Computed values

When SnZn2Cu4GeSe8 (space group C2) is calculated with r²SCAN, the energy of mixing from Cu2ZnSnSe4 and Cu2ZnGeSe4 in the I-4 structure is 3.399 meV/atom.